formula  symmetry  functional  result
rock-salt RbF  -  r2SCAN  number of electrons in occupied 4p states per Rb atom 6.0; Rb 4p-band center vs. VBM (occupied states) -7.35 eV; number of electrons in occupied 2p states per F atom 5.8; F 2p-band center vs. VBM (occupied states) -0.29 eV
Hf4Ni15Sn  P4/mmm  r2SCAN  number of electrons in occupied 5p states per Sn atom 3.0; occupied Sn 5p band center relative to the Fermi level -4.80 eV
ScCoGa  C2/m  r2SCAN  number of electrons in occupied 4p states per Ga atom 2.6; occupied Ga 4p band center relative to the Fermi level -2.88 eV
orthorhombic MgPdZn  Cmcm, No. 63  r2SCAN  number of electrons in occupied 4d states per Pd atom 9.6; occupied Pd 4d band center relative to the Fermi level -3.34 eV; number of electrons in occupied 3d states per Zn atom 10; occupied Zn 3d band center relative to the Fermi level -7.61 eV
orthorhombic Hf2ZrFe4Si4  Immm, No. 71  r2SCAN  number of electrons in occupied 3p states per Si atom 3.1; occupied Si 3p band center relative to the Fermi level -3.64 eV
Zr2V2C3  C2/m  r2SCAN  number of electrons in occupied 4d states per Zr atom 2.9; number of electrons in occupied 3d states per V atom 3.8; occupied V 3d band center relative to the Fermi level -2.74 eV; number of electrons in occupied 2p states per C atom 3.3; occupied C 2p band center relative to the Fermi level -3.83 eV
triclinic Mn3S4  P-1, No. 2  r2SCAN  number of electrons in occupied 3d states per Mn atom 5.3; occupied Mn 3d band center relative to the Fermi level -3.51 eV; number of electrons in occupied 3p states per S atom 4.8; occupied S 3p band center relative to the Fermi level -3.65 eV
Cr3MnRh4  I4/mmm  r2SCAN  number of electrons in occupied 3d states per Cr atom 4.9; occupied Cr 3d band center relative to the Fermi level -2.01 eV; number of electrons in occupied 3d states per Mn atom 5.5; occupied Mn 3d band center relative to the Fermi level -2.91 eV; number of electrons in occupied 4d states per Rh atom 8.3; occupied Rh 4d band center relative to the Fermi level -2.80 eV
monoclinic Y8RuZn2  C2/m, No. 12  r2SCAN  number of electrons in occupied 4d states per Y atom 2.2; occupied Y 4d band center relative to the Fermi level -1.40 eV; number of electrons in occupied 4d states per Ru atom 7.5; occupied Ru 4d band center relative to the Fermi level -2.02 eV; number of electrons in occupied 3d states per Zn atom 9.9; occupied Zn 3d band center relative to the Fermi level -7.25 eV
MgCo2F6  R3  r²SCAN+U  number of electrons in occupied 3d states per Co atom 7.1; Co 3d-band center vs. VBM (occupied states) -2.24 eV; number of electrons in occupied 2p states per F atom 5.8; F 2p-band center vs. VBM (occupied states) -3.95 eV
RhIr5  Cmmm  r2SCAN  number of electrons in occupied 4d states per Rh atom 8.2; occupied Rh 4d band center relative to the Fermi level -3.45 eV; number of electrons in occupied 5d states per Ir atom 7.8; occupied Ir 5d band center relative to the Fermi level -3.95 eV
triclinic ScZr3Sn  P-1, No. 2  r2SCAN  number of electrons in occupied 5p states per Sn atom 3.1; occupied Sn 5p band center relative to the Fermi level -2.84 eV
tetragonal LaGdO2Te  I4mm, No. 107  r2SCAN  number of electrons in occupied 5p states per Te atom 4.7; Te 5p-band center vs. VBM (occupied states) -1.61 eV
hexagonal Sc3Ir2CuAl3  P-62m, No. 189  r2SCAN  number of electrons in occupied 3p states per Al atom 2.4; occupied Al 3p band center relative to the Fermi level -3.23 eV
orthorhombic Mn5Rh6Sn  Immm, No. 71  r2SCAN  number of electrons in occupied 3d states per Mn atom 5.5; occupied Mn 3d band center relative to the Fermi level -2.74 eV; number of electrons in occupied 4d states per Rh atom 8.5; occupied Rh 4d band center relative to the Fermi level -2.58 eV; number of electrons in occupied 5s states per Sn atom 1.3; occupied Sn 5s band center relative to the Fermi level -8.57 eV
tetragonal URhIn5  P4/mmm, No. 123  r2SCAN  number of electrons in occupied 5s states per In atom 1.0; occupied In 5s band center relative to the Fermi level -5.83 eV; number of electrons in occupied 5p states per In atom 1.9; occupied In 5p band center relative to the Fermi level -3.22 eV
C9H8N2O  P-1  r²SCAN+rVV10  number of electrons in occupied 2p states per N atom 3.6; N 2p-band center vs. VBM (occupied states) -4.74 eV
tetragonal FeCuP  P4/nmm, No. 129  r2SCAN  number of electrons in occupied 3d states per Fe atom 7.0; occupied Fe 3d band center relative to the Fermi level -2.41 eV; number of electrons in occupied 3d states per Cu atom 9.7; occupied Cu 3d band center relative to the Fermi level -3.31 eV; number of electrons in occupied 3p states per P atom 3.9; occupied P 3p band center relative to the Fermi level -5.18 eV
Zr3MnGa3  C2/m  r2SCAN  number of electrons in occupied 4d states per Zr atom 3.0; occupied Zr 4d band center relative to the Fermi level -1.56 eV; number of electrons in occupied 3d states per Mn atom 5.5; occupied Mn 3d band center relative to the Fermi level -2.87 eV; number of electrons in occupied 4s states per Ga atom 1.1; occupied Ga 4s band center relative to the Fermi level -6.68 eV
rhombohedral CaPbIn2O6  R3, No. 146  r2SCAN  number of electrons in occupied 5p states per In atom 0.7; In 5p-band center vs. VBM (occupied states) -2.49 eV; number of electrons in occupied 2p states per O atom 5.0; O 2p-band center vs. VBM (occupied states) -1.51 eV
triclinic Ca13Nb3Si8O36  P1, No. 1  r2SCAN  number of electrons in occupied 4d states per Nb atom 2.6; Nb 4d-band center vs. VBM (occupied states) -6.05 eV; number of electrons in occupied 3p states per Si atom 0.9; Si 3p-band center vs. VBM (occupied states) -6.59 eV; number of electrons in occupied 2p states per O atom 5.2; O 2p-band center vs. VBM (occupied states) -4.95 eV
triclinic GeVSe3  P-1, No. 2  r²SCAN+rVV10  number of electrons in occupied 4s states per Ge atom 1.3; Ge 4s-band center vs. VBM (occupied states) -9.26 eV; number of electrons in occupied 4p states per Ge atom 2.4; number of electrons in occupied 3d states per V atom 3.6; V 3d-band center vs. VBM (occupied states) -1.45 eV; number of electrons in occupied 4p states per Se atom 4.5
orthorhombic Zr8Co3Zn  C222, No. 21  r2SCAN  number of electrons in occupied 4d states per Zr atom 3.2; occupied Zr 4d band center relative to the Fermi level -1.54 eV; number of electrons in occupied 3d states per Co atom 7.9; occupied Co 3d band center relative to the Fermi level -1.98 eV; number of electrons in occupied 3d states per Zn atom 9.9; occupied Zn 3d band center relative to the Fermi level -7.41 eV
CaYAg2Ga4  Amm2  r2SCAN  number of electrons in occupied 4d states per Y atom 2.1; occupied Y 4d band center relative to the Fermi level -2.48 eV; number of electrons in occupied 4d states per Ag atom 9.7; occupied Ag 4d band center relative to the Fermi level -5.50 eV; number of electrons in occupied 4s states per Ga atom 1.2; occupied Ga 4s band center relative to the Fermi level -6.66 eV
K6Co2O7  P21/c  r²SCAN+U  number of electrons in occupied 3p states per K atom 6.0; K 3p-band center vs. VBM (occupied states) -12.61 eV; number of electrons in occupied 3d states per Co atom 6.7; Co 3d-band center vs. VBM (occupied states) -4.84 eV; number of electrons in occupied 2p states per O atom 5.1; O 2p-band center vs. VBM (occupied states) -1.76 eV
BaZr2As2O  P4/mmm  r2SCAN  number of electrons in occupied 5p states per Ba atom 6.0; occupied Ba 5p band center relative to the Fermi level -14.60 eV; number of electrons in occupied 4d states per Zr atom 2.7; occupied Zr 4d band center relative to the Fermi level -3.33 eV; number of electrons in occupied 4s states per As atom 1.7; occupied As 4s band center relative to the Fermi level -11.02 eV
Mg2CuAuBi2  Pm  r2SCAN  number of electrons in occupied 3d states per Cu atom 9.8; occupied Cu 3d band center relative to the Fermi level -3.70 eV; number of electrons in occupied 5d states per Au atom 9.7; occupied Au 5d band center relative to the Fermi level -5.65 eV; number of electrons in occupied 6s states per Bi atom 1.9; occupied Bi 6s band center relative to the Fermi level -11.63 eV
CuSn2SeS3  R-3m  r2SCAN  number of electrons in occupied 3d states per Cu atom 9.7; occupied Cu 3d band center relative to the Fermi level -2.65 eV; number of electrons in occupied 5s states per Sn atom 1.4; occupied Sn 5s band center relative to the Fermi level -7.80 eV; number of electrons in occupied 5p states per Sn atom 1.9; number of electrons in occupied 4p states per Se atom 4.5
cubic Tl3SbSe3  P213, No. 198  r²SCAN+rVV10  number of electrons in occupied 6s states per Tl atom 1.8; Tl 6s-band center vs. VBM (occupied states) -4.64 eV; number of electrons in occupied 6p states per Tl atom 1.1; number of electrons in occupied 5s states per Sb atom 1.8; Sb 5s-band center vs. VBM (occupied states) -8.67 eV; number of electrons in occupied 5p states per Sb atom 2.6
monoclinic Ta4Pd3Se16  C2/m, No. 12  r²SCAN+rVV10  number of electrons in occupied 4d states per Pd atom 8.8; occupied Pd 4d band center relative to the Fermi level -4.08 eV; number of electrons in occupied 5d states per Ta atom 3.7; number of electrons in occupied 4p states per Se atom 4.3; occupied Se 4p band center relative to the Fermi level -3.45 eV
monoclinic C11H8Cl2N2OZn  C2/c, No. 15  r²SCAN+rVV10  number of electrons in occupied 2p states per C atom 2.7; C 2p-band center vs. VBM (occupied states) -4.94 eV; number of electrons in occupied 2p states per O atom 4.6; O 2p-band center vs. VBM (occupied states) -3.02 eV; number of electrons in occupied 3p states per Cl atom 5.7; Cl 3p-band center vs. VBM (occupied states) -1.03 eV
triclinic C19H15NO2S  P-1, No. 2  r²SCAN+rVV10  number of electrons in occupied 2p states per C atom 2.8; C 2p-band center vs. VBM (occupied states) -5.41 eV; number of electrons in occupied 1s states per H atom 0.7; H 1s-band center vs. VBM (occupied states) -6.42 eV; number of electrons in occupied 2p states per O atom 4.8; O 2p-band center vs. VBM (occupied states) -4.96 eV